{"formula": "In4AuAg3N4I4", "sg": "C2", "xc": "PBE", "energy of mixing from AgInNI and AuInNI in the I212121 structure [meV/atom]": -2.961}